Compound  Symmetry  System  Method  Remark  Result
the second transition state in the aqueous cleavage of the Si-O bond of Si(CH3)2(OH)-OSiH3 (a cluster model of a low-k organosilicate) by HO2⁻ (keeping its O-O bond)  -  3 further explicit waters, etchant at 1 mol/L, associative path; at this point: Si-O breaks  B3LYP-D4/C-PCM  -  silicon–oxygen separation along the bond to the leaving group 2.339 Å; imaginary frequency (absolute value) 124 cm⁻¹
pristine Ir(111)  -  ordered monolayer of the thiol C7H8S (R-SH → RS* + ½ H2, R = benzyl)  rev-vdW-DF2  not checked against measurements; a thicker slab probably binds a little more strongly; a small difference, which magnifies errors  grafting energy per additional molecule between grafting densities of 3.93 and 4.49 nm⁻² (negative = favourable) -1.1 eV; grafting energy per additional molecule between grafting densities of 4.49 and 5.24 nm⁻² (negative = favourable) -1.6 eV
V_O near the HfO$_2$/GaAs(110) interface  -  0.8 Å into the amorphous HfO2 from interface 1, the upper (110) face of GaAs against HfO2, at a site bonded to 1 Ga + 2 Hf  HSE06  one site in one model; a metastable level; the glass itself may hold the carrier; not converged with the cell's size; this method missed its lab check  -1/-2 trap level above the valence band edge of amorphous HfO$_2$ 4.52 eV; CTL (-1/-2) depth below the a-HfO$_2$ CBM 1.03 eV
zincblende SiGe  F-43m, cubic  substitutional Ag impurity at the Si site (Ag$_{Si}$), ordered-alloy cell, N↑ − N↓ equivalent to 1 μB with defect charge 0 and 2 μB with defect charge -1  HISS  the spin is unsure; such values missed their lab check  lattice relaxation energy in charge state 0, starting from the relaxed structure of charge state -1 0.10 eV; Huang–Rhys factor in charge state 0, starting from the geometry of charge state -1 6.6; effective mode energy in charge state 0, one-dimensional 0/-1 configuration coordinate 16 meV; lattice relaxation energy in charge state -1, starting from the relaxed structure of charge state 0 0.12 eV; Huang–Rhys factor in charge state -1, starting from the geometry of charge state 0 7.3; effective mode energy in charge state -1, one-dimensional 0/-1 configuration coordinate 17 meV
fluorinated wurtzite-type ZnO(10-10) (restructured, F-bearing) after a surface HF uptake of 0.7 molecules/nm²  -  reaction HF(g) → HF(surface, split or whole), 1.34 nm² slab cell  HSE06//r2SCAN+rVV10  not checked against measurements; a rebuilt layer, which a real surface needn't reach  cumulative average reaction energy up to this coverage, starting from zero -0.59 eV
the gas-phase dissociative electron attachment e⁻ + LaCl2(OEt) → LaCl(OEt)⁻ + Cl  -  -  ωB97M-V//ωB97X-D3(BJ)  not checked against measurements  minimum energy thermochemically required for the reaction at 0 K 4.48 eV
rutile SnO$_2$  P4$_2$/mnm, tetragonal  substitutional Hg impurity at the Sn site (Hg$_{Sn}$), global-minimum configuration found for each charge state  r²SCAN  not checked against measurements  relaxation volume at charge -1, Fermi level at the top of the valence band 7.8 Å³; relaxation volume for q = -1, E$_F$ at the CBM -0.8 Å³
pristine Au(111)  -  ordered monolayer of the amine C4H11N (R-NH2 → RNH2*, R = butyl), 2-molecule cell, 3.92 molecules/nm²  r2SCAN+rVV10 on rev-vdW-DF2 geometries  not checked against measurements; without the herringbone reconstruction  surface work function prior to functionalisation 5.30 eV
reactant-side complex (gas-phase protolysis, RuCl4 + H2O2 → Ru(OOH)Cl3 + HCl)  -  total electron spin 0  PBE0-D3(BJ)//ωB97X-D3(BJ)  not checked against measurements; a ground state's spin is unsure  ΔH_298 with respect to the isolated reactants -49.1 kJ/mol
Ru(10-10) with its terrace covered by 1.1 F per nm²  -  etch step *RuF3 + *F → RuF4(g) (the Ru is an adatom, and takes F from the terrace), 0.92 nm² slab cell  RPBE//r2SCAN+rVV10  not checked against measurements; a higher saddle may lie on the way; its electronic state is in doubt; r2SCAN+rVV10's magnetism here may be an artefact  reverse barrier height referenced to the adsorbed products 0.30 eV
H_Al in RhAl(110) (Al/Rh-terminated, site depth 4.3 Å)  -  H against the vacancy wall, formation of the vacancy counted  BEEF-vdW on rescaled rev-vdW-DF2 geometries  the same calculation in rev-vdW-DF2 missed its lab check on pure metals  energy to substitute H for Al, with H from ½ H$_2$(g) and Al returned to Al(s) 2.93 eV
the reaction NH3* → NH2* + H* on Mo(321) precovered with 3.0 (CH3)3CN per nm²  -  1.67 nm² cell  RPBE//rev-vdW-DF2  the layer has a lower arrangement that the search missed; counts from the reactant's rearranged layer; the top may be too high, as its layer is in a higher form than the reactant's; the search may have missed a lower arrangement of the layer  E$_a$ of the reverse step, with the products adsorbed apart as the reference 2.56 eV